DFT results

When gaseous TiOI (name: iodooxotitanium) is calculated with ωB97M-V//ωB97X-D3(BJ), the Ti 4s AO contribution to the excess-electron MO (optimized anion) is 58 %, the Ti 3d AO contribution to the excess-electron MO (optimized anion) is 19 %, the excess-electron orbital weight outside the occupied free-atom shells (relaxed anion) is 16 % and the rms radius of the added electron's orbital at the anion equilibrium geometry is 2.1 angstrom.

When the gas-phase dissociation OiPr → Me2CO + H (parent molecule: isopropoxyl radical) is calculated with r²SCAN-D4//ωB97X-D3(BJ) (remark: not checked against measurements), the dissociation energy at 0 K is 0.58 eV.

We ran optB88-vdW//r²SCAN+rVV10 on tetrakis(dimethylamido)hafnium adsorbed on TiN(111), with a full layer of NH in the places of the next N (0.93 nm² cell) (remark: not checked against measurements) and found that its energy of molecular adsorption, with negative values meaning bound is -1.11 eV.

We ran r²SCAN+SOC on C14 Laves phase LuOs2 (geometry optimized at the r²SCAN level) and found that its resistivity–mean free path product for transport along a, constant-λ approximation is 19.2 ×10⁻¹⁶ Ω m², its product of bulk resistivity and electron mean free path for current along c, with constant mean free path is 7.76 ×10⁻¹⁶ Ω m² and its ρλ product (constant mean free path, from the direction-averaged conductivity) is 12.9 ×10⁻¹⁶ Ω m².

We ran transition-state theory on rev-vdW-DF2//r²SCAN+rVV10 on the reaction Hf(NMe2)4 → Hf(NMe2)3* + NMe2* (Hf(NMe2)4 = tetrakis(dimethylamido)hafnium) at a full inhibitor layer of thiophene (bound by thiophene → C4H3S* + ½ H2; 4.7 per nm²), less one molecule per cell, on clean (111) surface of copper (cell footprint 1.48 nm², gas pressure set to 10 Pa) (remark: not checked against measurements; a surface atom is drawn up, over an unknown barrier; an unconfirmed saddle; the inhibitors move aside, over an unknown barrier; the product can fall back, so it assumes a further step that takes 1 s; with estimated vibrations) and found that its log10 of the net rate per site in s⁻¹ at 150 °C, ignoring competing reactions is -33.6, its log10 of the net rate per site in s⁻¹ at 250 °C, ignoring competing reactions is -30.7 and its log10 of the net rate per site in s⁻¹ at 350 °C, ignoring competing reactions is -28.7.

We ran r²SCAN+rVV10 on the reaction [C4H7O]* + Hf(NEtMe)4 → NEtMe* + [C4H7O]Hf(NEtMe)3* (Hf(NEtMe)4 = tetrakis(ethylmethylamido)hafnium) at a full inhibitor layer of butanal (bound by butanal → C4H7O* + ½ H2; 4.0 per nm²) on clean (110) surface of tungsten (cell footprint 1.48 nm²) (remark: not checked against measurements; the top may be a constrained point on the way into the layer) and found that its transition-state energy relative to the separated reactants is 3.15 eV.

When P on Ta's site in amorphous Ta4N5 (mean over sites) is calculated with DFT (r2SCAN) (remark: a learned potential made the glass), the net Bader charge of P is 1.10 e, the VB(P) is 12.9 Å^3, the on-site magnetic moment of P is 0.0 Bohr magnetons and the separation of the phosphorus atom from its closest neighbor is 1.70 angstrom.

When 6-layer MoSe2 with AbA BcB CaC AbA BcB CaC stacking (stacking listed bottom to top, anions in uppercase) is calculated with r²SCAN+rVV10, the interlayer distance between the facing atomic planes of layers 1 and 2 from the bottom is 3.249 angstrom, the interlayer distance between the facing atomic planes of layers 2 and 3 from the bottom is 3.240 angstrom, the interlayer distance between the facing atomic planes of layers 3 and 4 from the bottom is 3.238 angstrom, the interlayer distance between the facing atomic planes of layers 4 and 5 from the bottom is 3.239 angstrom and the interlayer distance between the facing atomic planes of layers 5 and 6 from the bottom is 3.248 angstrom.

We ran DFT (PBEsol) on wurtzite-type Al0.67Sc0.33N with gadolinium substituted on 16.7% of the cation sites (stress-free, one Al24Sc16Gd8N48 SQS, most favourable unconstrained ferroelectric reversal path identified in a cell of 48 f.u.) (remark: not checked against measurements) and found that its ferroelectric switching barrier is 42.3 meV per formula unit.

When the reaction TaF5(g) + 13/4 SiH3CH3(g) → TaSi2(s) + 5/4 SiF4(g) + 13/4 H2(g) + 13/4 CH4(g) is calculated with RPBE//rev-vdW-DF2 (remark: this method missed its lab check, putting depositions too far uphill), the electronic energy of reaction is -2.94 eV, the reaction free energy ΔG(T = 200 °C, pi = 1 bar for each gas) is -4.28 eV, the reaction free energy ΔG(T = 300 °C, pi = 1 bar for each gas) is -4.57 eV and the reaction free energy ΔG(T = 400 °C, pi = 1 bar for each gas) is -4.86 eV.

We ran ωB97M(2)//PBE0-D3(BJ) on the gas-phase reaction Y(nPr)3 → YH(nPr)2 + propene (remark: not checked against measurements) and found that its ΔH(298 K) of reaction is 104.6 kJ/mol.

When surface-bound CO on the (111) facet of rhodium (1.01 nm² of surface per periodic cell) is calculated with r²SCAN+rVV10//rev-vdW-DF2 (remark: the surface itself rearranges; a forced packing, past saturation; the slab's lower magnetic state isn't used), the E_ads per adsorbate at 16.9 nm⁻² (average, negative = bound) is -1.26 eV.

When an O atom (bonded to O and Si of the surface; accepting an H bond from O) of adsorbed atomic O on (101) surface of α-cristobalite SiO2 bearing 2.4 trimethylsiloxy and 2.4 OH groups per square nanometer (θ = 0.61 nm⁻²) is calculated with r²SCAN ΔSCF on r²SCAN+rVV10 geometries (remark: not checked against measurements; one of several forms of this termination; at best metastable, as a reacted form is lower; a bond of the surface opens; less sure, as electrons probably drifted into a level that the hole pulls down), the ΔEB(O 1s) relative to O bound to 2 H in H2O(g) is -1.59 eV and the final-state relaxation contribution to the O 1s chemical shift from oxygen bonded to 2 hydrogen atoms in the free H2O molecule is -3.22 eV.

We ran r²SCAN on r²SCAN+rVV10 geometries on the reaction Si-Si + HF → Si-F + H-Si of one molecule with one Si-Si bond in Si44O66 model of amorphous SiOₓ with x = 1.5 (single site chosen for a low-energy TS: bond length 2.42 Å, Si under attack bound to 2 O and 2 Si, departing Si bound to 2 O and 2 Si with angles of 101°, 105° and 125° to that bond) (remark: the same calculation in r2SCAN+rVV10 missed its lab check on reaction energies; the glass is a bond-switching model) and found that its product-state energy with the free molecule plus empty glass as the zero of energy (negative = more stable) is -1.72 eV.

We ran r²SCAN+rVV10 on free-standing Janus WSSe ML (2H) containing S at one W site and found that its preferred charge state when the Fermi level lies at the middle of the band gap is 0.00 e.

When the elementary step cyclo[C(CH3)(SiI3)CHCHCHCH]* → cyclo[C(CH3)(SiI2)CHCHCHCH]* + I* on ScSi(010) (Sc/Si termination, lattice parameters c < a < b) is calculated with harmonic transition-state theory on rev-vdW-DF2 (remark: this method missed its lab check on barriers; a pose with a barely broken bond is lower; the program warned about an electronic state; it probably has a faster way to split; no saddle, as the path falls straight to the products; a reactant or product has no intact minimum), the log10 of the reverse reaction rate per site in s⁻¹ at unit coverages and 300 °C is 3.2.

We ran a collision-limit estimate on ωB97M(2)//PBE0-D3(BJ) on the gas-phase reaction Cd(NMe2) → Cd + NMe2 (remark: not checked against measurements; at the collision or kT/h limit) and found that its log₁₀ of the upper-bound high-pressure-limit rate coefficient in s⁻¹ at 200 °C is 13.0 and its log₁₀ of the upper-bound high-pressure-limit rate coefficient in s⁻¹ at 300 °C is 13.1.

When the reaction O(surface) + Cl2(g) → 2 Cl(surface) + 1/2 O2(g) on initially clean w-ZnO(10-10) after exchanging 4.5 O per nm² for 2 Cl each (simulation cell with a 1.34 nm² cross-section parallel to the surface) is calculated with rev-vdW-DF2//r²SCAN+rVV10 (remark: not checked against measurements; a rebuilt layer, which a real surface needn't reach), the mean energy of reaction for building up this coverage from zero is -1.45 eV.

When the splitting of the silicon model compound SiH2(OH)-SiH(SiH3)2 at the Si-Si bond by the HF2⁻ anion in water (explicit solvation by 3 further H2O, 1 mol dm⁻³ etchant, by an associative mechanism) is calculated with LC-ωPBE-D3(BJ)/SMD//B3LYP-D4 (remark: this method missed its lab check), the Gibbs free energy barrier at 25 °C (largest rise from the reactants or any preceding minimum) is 66.4 kJ/mol and the common logarithm of the transition-state theory (TST) rate per bond per second in 1 molar etchant at 25 °C is 1.2.

We ran CCSD(T)//ωB97X-D3(BJ) on the gas-phase ion-pair formation e⁻ + GeH(vinyl) → GeH⁺ + C2H3⁻ + e⁻ (remark: not checked against measurements) and found that its thermochemical threshold at 0 K is 10.26 eV.

When F occupying the oxygen site in a-In2O3 (O site initially coordinated by four In (2.06, 2.13, 2.21, 2.44 Å), Fermi level at the CBM, chemical potentials from ½F2 and ½O2) is calculated with HSE06 (relaxed in HSE06) (remark: a learned potential made the glass; not checked against measurements; one site in one model), the formation energy of the defect in the +1 charge state is -1.24 eV.

We ran ωB97M-V/C-PCM//B3LYP-D4 on the reaction HF + SiH(OH)(SiH3)2 → SiHF(SiH3)2 + H2O in aqueous solution (undissociated species, c = 1 mol/L, pure H2O as implicit solvent only) (remark: checked against only a few measurements) and found that its Gibbs free energy change for the reaction at 25 °C is -29.2 kJ/mol.

When gaseous PBr (name: phosphorus monobromide) is calculated with r²SCAN-D4//ωB97X-D3(BJ) (remark: not checked against measurements), the vertical ionization energy is 9.18 eV, the adiabatic ionization potential is 9.09 eV, the vertical first electron affinity is 1.04 eV, the electron affinity (adiabatic) is 1.18 eV and the anion vertical detachment energy is 1.28 eV.

We ran rev-vdW-DF2 on r²SCAN+rVV10 geometries on one H2 molecule in amorphous sp²-BN (at the bottleneck of one cell, in a ring of 8 B and 8 N atoms, centered 2.03 Å from the nearest atom of the unperturbed glass, shortest contact H–B 2.16 Å) (remark: not checked against measurements; the glass is a bond-switching model; for the intact gas, which may also react with the glass) and found that its permeation barrier (highest point on the lowest-barrier path through the glass, relative to the free gas) is 0.55 eV and its diffusion barrier (highest point on the lowest-barrier path through the glass, relative to the lowest-energy site) is 0.67 eV.

When an O atom (bonded to 2 Ga and 1 Zn; 1.92 Å from the defect) at interstitial H (charge +1; as a hydroxyl; nearest metals Zn at 2.4 Å, Zn at 2.6 Å, In at 2.7 Å, Ga at 3.0 Å and In at 3.0 Å) in melt-quenched amorphous InGaZnO4 (quench rate 270 K/ps) is calculated with DFT (r2SCAN) (remark: not checked against measurements; a learned potential made the glass; includes a lasting rearrangement of the glass; without the cell's charged background, about 0.2 eV higher per unit of positive charge; with the core hole its sign may differ), the initial-state oxygen 1s core-electron binding energy minus its mean value in the film without defects is 0.24 eV and the initial-state O 1s core-level shift (CLS) from the same atom's binding energy in the pristine structure is 0.40 eV.

We ran HSE06 (partly with r²SCAN force constants) + T-matrix and Boltzmann transport on a Cd_C center in cubic diamond (C) (charge state +1, 3 unpaired electrons, free-carrier scattering neglected, defect concentration 1 × 10²⁰ cm⁻³) (remark: the same calculation in r2SCAN missed its lab check on dopants that give free carriers; leaves out scattering by the defect's spin or reorientation; from a small supercell, whose images affect the defect strongly) and found that its decrease in the lattice contribution to the thermal conductivity at 300 K is 79 % and its added lattice thermal resistivity Δ(1/κL) at 300 K is 1.5 m K/kW.

When a La_Hf center in m-HfO2 (charge +2, spin 3/2, about C1 symmetry, nucleus: O with 2 Hf at 2.05 to 2.22 Å, 1 O at 2.31 Å and 1 La at 2.35 Å, 5.96 Å from the atom with the most spin, mean of 2 alike) is calculated with hybrid DFT (HSE06) (remark: a lower, rearranged state exists), the ¹⁷O A_iso is -20.2 MHz, the ¹⁷O anisotropic hfi parameter (A∥ − a)/2 is -27.2 MHz, the ¹⁷O quadrupole coupling constant is -8.70 MHz, the quadrupole asymmetry parameter is 0.20, the ∫(ρ↑ − ρ↓) dV over the atom's Voronoi cell is 0.506 electrons and the s-orbital spin population in the atom's PAW sphere is 0.011 electrons.

We ran r²SCAN + harmonic transition-state theory on diffusion of interstitial Cl in PtAl2 [Fm-3m] (HCl/H2 atmosphere at 1 bar per gas, treated as a dilute solid solution with no compound precipitation) (remark: not checked against measurements; a lower, broken-up form of the interstitial isn't counted; an unconverged hop may be higher; the barrier differs much at the rougher settings that chose the path) and found that its log10 permeability in atoms/(m·s) at 100 °C is -31.2, its log10 permeability in atoms/(m·s) at 400 °C is -9.3 and its log10 permeability in atoms/(m·s) at 800 °C is 0.9.

We ran ωB97M-V/SMD//B3LYP-D4 on the first intermediate in the aqueous cleavage of the Si-N bond of Si(NH2)2(OH)-NHSiH3 (a cluster model of silicon nitride) by H2O2 (keeping its O-O bond) (3 further explicit waters, etchant at 1 mol/L, associative path; at this point: adduct) and found that its Si-N Wiberg bond order (bond to the leaving group) is 0.76, its intrinsic atomic orbital (IAO) charge on the Si center is 1.75 e and its q_IAO(leaving N) is -1.18 e.

When a Zn_i center in bromellite (BeO) (optimal growth conditions for doping, Zn at 0 eV on a chemical-potential scale where the pure element is 0) is calculated with r²SCAN with HSE06 band edges (remark: a lower state may be missing; an unsure finite-size correction; not checked against measurements), the energy of formation for net charge -3 with the electron chemical potential at the VBM is 36.67 eV and the energy of formation for net charge -4 with the electron chemical potential at the VBM is 45.78 eV.

We ran r²SCAN+rVV10//rev-vdW-DF2 on the surface reaction CH3NC(CH3)NCH2_ads → CH3NC(CH3)NCH_ads + H_ads on CoSi(100), Co/Si termination (remark: the same calculation in rev-vdW-DF2 missed its lab check; the slab's lower magnetic state isn't used) and found that its reaction barrier measured from the adsorbed reactant is 0.84 eV and its transition-state level on the energy profile, with the gas-phase reactant as zero is -2.57 eV.

We ran scalar-relativistic MP2 on the zirconium–palladium neutral-atom pair in isolation (lowest electronic state obtained, classical binary collision, repulsive part of the potential only, energy in the centre-of-mass frame) (remark: not checked against measurements) and found that its momentum-transport cross section for collisions at 100 eV is 4.56 Å², its momentum-transport cross section for collisions at 300 eV is 3.03 Å², its momentum-transport cross section for collisions at 1000 eV is 1.77 Å² and its momentum-transport cross section for collisions at 3000 eV is 0.943 Å².